Ir₂FeSr₆O₁₂ (space group #12) was studied in r²SCAN+U, where its RMS atomic displacement (Sr, a axis, 298 K) equals 0.088 Å, its square root of the b-axis mean-square displacement of Sr at 298 K equals 0.088 Å, its rms displacement of Sr along c at 298 K equals 0.071 Å, its RMS atomic displacement (Fe, a axis, 298 K) equals 0.060 Å, its square root of the b-axis mean-square displacement of Fe at 298 K equals 0.061 Å and its rms displacement of Fe along c at 298 K equals 0.070 Å. GaCaF₅ (space group #15) (at T = 300 K) was studied in r2SCAN, where its percentage ratio of third-order to harmonic forces under classical thermal sampling equals 18, its four-phonon share of heat-carrying phonon scattering in per cent equals 32 and its coherence contribution to lattice thermal conductivity in percent equals 25. Re₂W₃Ba₈O₂₄ (space group #166) was studied in r2SCAN (remark: has imaginary modes; without LO-TO splitting), where its highest-frequency Γ mode without LO–TO splitting equals 932 1/cm. CoBa₃O₅ (space group #140) was studied in HSE06, where its high-frequency dielectric constant ε∞ equals 4.24, its refraction index equals 2.06, its refractive index anisotropy (Δn) equals 0.077, its reflectance in the transparent region below the gap equals 0.120 and its electronic polarisability equals 19.2 Å³ per formula unit. In2Ga3P3S3 (space group Pmm2) was studied in r2SCAN, where its highest lattice vibrational frequency equals 395 1/cm, its zone-center wavenumber νLO of the highest longitudinal mode equals 395 1/cm, its average phonon frequency equals 223 1/cm, its first-moment Debye temperature equals 428 K, its largest phonon band gap equals 17 1/cm and its vibrational zero-point energy equals 41.5 meV/atom. Within r²SCAN and r²SCAN+rVV10, MgSrBaP₂ (space group #36) is found to have a static dielectric constant ε0 of 14.8. Electrons in ScInSe3 (space group Cmc21) was studied in HSE06 + SOC, where its thermoelectric power (TEP) at 900 K with doping of 1e+18 per cubic centimetre equals -642 μV K⁻¹, its thermoelectric power (TEP) at 900 K with doping of 1e+19 per cubic centimetre equals -446 μV K⁻¹, its thermoelectric power (TEP) at 900 K with doping of 1e+20 per cubic centimetre equals -248 μV K⁻¹ and its thermoelectric power (TEP) at 900 K with doping of 1e+21 per cubic centimetre equals -74 μV K⁻¹. Within r²SCAN + SOC, MnP4 (space group Cc) (remark: The undoped crystal's own electrons and holes change the coefficient by 10 μV/K or more up to 10¹⁸ per cm³ at 600 K and up to 10¹⁹ at 900 K, and the second set's often at heavier doping and lower temperature too. Those values hang on the gap, and on giving electrons and holes the same relaxation time. r2SCAN usually makes a gap too narrow. HSE06 gives these bands a gap of 1.70 eV) is found to have a S (undoped, τ ∝ 1/DOS, 600 K) of 557 μV K⁻¹ and a S (undoped, τ ∝ 1/DOS, 900 K) of 348 μV K⁻¹. Within HSE06, CrGaCoO₄ (space group #91) is found to have a high-frequency dielectric constant ε∞ of 4.23, a refraction index of 2.06, a refractive index anisotropy (Δn) of 0.006, a reflectance in the transparent region below the gap of 0.120 and an electronic polarisability of 9.05 Å³ per formula unit. Within r2SCAN, GaMgON (space group #29) is found to have a high-frequency dielectric constant ε∞ of 4.03, an ionic part of the relative permittivity of 3.82, a refraction index of 2.01, a refractive index anisotropy (Δn) of 0.111, a reflectance in the transparent region below the gap of 0.112 and an electronic polarisability of 5.62 Å³ per formula unit. Within r2SCAN, BiLuO₄ (space group #15) (at T = 300 K) is found to have a frequency ω at which the normalized cumulative κL of 100 nm grains reaches 50% of 73 1/cm and a frequency ω at which the normalized cumulative κL of 100 nm grains reaches 90% of 317 1/cm. RuAg₃Ca₂O₆ (space group #12) (at T = 600 K) was studied in r2SCAN, where its frequency at 50% cumulative lattice thermal conductivity equals 110 1/cm and its frequency at 90% cumulative lattice thermal conductivity equals 239 1/cm. half-Heusler RhZrSb was studied in r2SCAN, where its avg. on-site spring constant k of Zr equals 185 N/m, its avg. on-site spring constant k of Rh equals 177 N/m and its avg. on-site spring constant k of Sb equals 177 N/m. Within r2SCAN, Ga₂Nb₃TiC₂ (space group #156) is found to have an electrical resistivity along the a axis at 300 K of 25 micro-ohm cm and a resistivity ρc at T = 300 K of 67 micro-ohm cm. Within r2SCAN, VSe (space group P63/mmc) (remark: without LO-TO splitting) is found to have a highest-frequency Γ mode without LO–TO splitting of 258 1/cm. The 1s core orbital of carbon in CdCN₂ (space group #166) was studied in HSE06, where its core-electron binding energy (CEBE) measured from the VB top equals 284.80 eV. Within r²SCAN+rVV10, CaSr₅S₆ (space group #12) is found to have a F_vib(50 K) of 31 meV/atom, a F_vib(100 K) of 28 meV/atom, a F_vib(200 K) of 10 meV/atom, a F_vib(298 K) of -19 meV/atom, a F_vib(600 K) of -150 meV/atom and a F_vib(1000 K) of -384 meV/atom. FePO₄ (space group #63) was studied in r²SCAN+U, where its % change in a per 1% change in cell volume equals 0.10, its percentage b-axis strain at 1% volumetric strain equals 0.40 and its percentage change in lattice constant c for a volume change of 1% equals 0.49. BiBa₃NaO₆ (space group #167) (at T = 300 K) was studied in r2SCAN, where its median phonon mean free path for heat conduction equals 35 nm, its median group velocity of heat-carrying phonons equals 2.3 km/s and its median τ of heat-carrying phonons equals 13 ps. Within r²SCAN+rVV10, Ca₃SrSe₄ (space group #65) (at T = 300 K) is found to have a frequency ω at which the normalized cumulative κL of 100 nm grains reaches 50% of 84 1/cm and a frequency ω at which the normalized cumulative κL of 100 nm grains reaches 90% of 140 1/cm. MoW₂Te₆ (space group #156) was studied in r²SCAN+rVV10 and r²SCAN, where its band center of the strongest IR absorption equals 238 1/cm, its IIR of the strongest band equals 272 km/mol, its sum of infrared (IR) band intensities equals 536 km/mol and its maximum polar-mode LO frequency ωLO equals 293 1/cm. Sr₆ScCrB₆O₁₈ (space group #148) (at T = 300 K) was studied in r²SCAN+U, where its frequency ω at which the normalized cumulative κL of 100 nm grains reaches 50% equals 63 1/cm and its frequency ω at which the normalized cumulative κL of 100 nm grains reaches 90% equals 216 1/cm. Within HSE06 + SOC, Ag₂CaSiTe₄ (space group #121) is found to have an undoped thermopower at 900 K with ∇T along a of 126 μV K⁻¹ and a c-axis Seebeck coefficient αc (undoped, T = 900 K) of 189 μV K⁻¹. Within HSE06 + SOC, conduction electrons in Al₇ScN₈ (space group #8) is found to have a maximum S²σ/τ at 300 K of 4.5 ×10¹⁰ W/(m K² s), a maximum S²σ/τ at 600 K of 18 ×10¹⁰ W/(m K² s) and a maximum S²σ/τ at 900 K of 35 ×10¹⁰ W/(m K² s). Gd₄GeO₈ (space group #62) (at T = 300 K) was studied in r2SCAN, where its percentage ratio of third-order to harmonic forces under classical thermal sampling equals 15, its four-phonon share of heat-carrying phonon scattering in per cent equals 20 and its coherence contribution to lattice thermal conductivity in percent equals 16. Eu₂PI (space group #166) was studied in r²SCAN+rVV10, where its avg. on-site spring constant k of Eu equals 78 N/m, its avg. on-site spring constant k of P equals 95 N/m and its avg. on-site spring constant k of I equals 48 N/m. Within r2SCAN, baddeleyite-type TiO₂ (space group #14) (at T = 300 K) is found to have a phonon thermal conductivity in the a direction inside one 100 nm grain of 7.3 W m-1 K-1, a κL along b in a single 100 nm grain of 8.0 W m-1 K-1 and a c-axis lattice thermal conductivity of a single 100 nm grain of 7.6 W m-1 K-1. Within r2SCAN, In₂S₃ (space group #70) is found to have a maximum polar-mode LO frequency ωLO of 309 1/cm. Within r²SCAN+rVV10, BiBaNa (space group #189) (at T = 300 K) is found to have a phonon thermal conductivity in the a direction inside one 100 nm grain of 1.3 W m-1 K-1, a κL along b in a single 100 nm grain of 1.3 W m-1 K-1 and a c-axis lattice thermal conductivity of a single 100 nm grain of 1.8 W m-1 K-1. γ-MnS was studied in r2SCAN, where its shortest Mn–S distance equals 2.40 Å. Within r²SCAN+U, Ag2NiF5 (space group Pbam) (remark: has imaginary modes; may be too low, without LO-TO splitting) is found to have a highest lattice vibrational frequency of 425 1/cm. Co(VO)2(PO4)2·4H2O (space group P-1) was studied in r²SCAN+U, where its F_vib(50 K) equals 155 meV/atom, its F_vib(100 K) equals 154 meV/atom, its F_vib(200 K) equals 147 meV/atom, its F_vib(298 K) equals 136 meV/atom, its F_vib(600 K) equals 74 meV/atom and its F_vib(1000 K) equals -53 meV/atom.